formula; symmetry; measured; functional; result
CaY₃Ag₄; P4/mmm; -; r²SCAN+rVV10; "crystal density 6.49 g/cm^3; formation energy ΔEcp relative to the most competing phases 10 meV per atom; E_coh 3.79 eV/atom; density of states at the Fermi energy 0.63 per eV per atom"
LaCuO₃; Pm3̄m; -; r²SCAN+U; "crystal density 7.32 g/cm^3; formation energy ΔEcp relative to the most competing phases 37 meV per atom"
KZn₄P₃; R3̄m; -; r²SCAN; "crystal density 4.10 g/cm^3; formation energy ΔEcp relative to the most competing phases -8 meV per atom; E_coh 2.52 eV/atom"
hexagonal nickel monotelluride; -; density 8.5 g/cm³ (NiAs type, X-ray density, X-ray powder diffraction), cohesive energy 660 kJ/mol (heats of formation); r²SCAN+rVV10; "crystal density 8.59 g/cm^3; formation energy ΔEcp relative to the most competing phases 35 meV per atom; E_coh 3.88 eV/atom; density of states at the Fermi energy 0.65 per eV per atom"
KBa₄O₅; I4/m; -; r²SCAN+rVV10; "crystal density 5.43 g/cm^3; formation energy ΔEcp relative to the most competing phases 55 meV per atom; E_coh 4.86 eV/atom; density of states at the Fermi energy 0.74 per eV per atom"
Pb₂OSe; Pmmn; -; r²SCAN; "crystal density 8.01 g/cm^3; E_coh 3.64 eV/atom"
Sr₂Mn₂O₅; Pbam; -; r²SCAN+U; "crystal density 5.35 g/cm^3; formation energy ΔEcp relative to the most competing phases -20 meV per atom"
AgMg₂InTe₄; I4̄2m; -; r²SCAN+rVV10; "crystal density 4.83 g/cm^3; formation energy ΔEcp relative to the most competing phases 9 meV per atom; E_coh 3.09 eV/atom"
BiSc4Te3; R3m; -; r²SCAN+rVV10; "crystal density 6.24 g/cm^3; formation energy ΔEcp relative to the most competing phases 17 meV per atom; E_coh 4.59 eV/atom; density of states at the Fermi energy 0.52 per eV per atom"
CuHgMn₂O₆; C2/m; -; r²SCAN+U; "crystal density 6.04 g/cm^3; formation energy ΔEcp relative to the most competing phases 12 meV per atom"
Heusler Co₂MnGa; -; -; r²SCAN; "crystal density 8.81 g/cm^3; formation energy ΔEcp relative to the most competing phases 2 meV per atom; E_coh 4.09 eV/atom; density of states at the Fermi energy 0.59 per eV per atom"
Sc2Zr2N3; C2/m; -; r²SCAN; "crystal density 5.51 g/cm^3; formation energy ΔEcp relative to the most competing phases 77 meV per atom; E_coh 6.60 eV/atom; density of states at the Fermi energy 0.33 per eV per atom"